{"formula": "hydrogen interstitial (H_i) in amorphous InGaZnO4", "case": "N = 168 atoms, sample 8, EF − E_CBM = 0, with respect to ½H2", "xc": "r²SCAN", "remark": "a learned potential made the glass; the activation energy is too high, to judge by measurements; corrected for the glass's own relaxation", "E_form,min + E_mig (long-range), charge +1 [eV]": 0.13}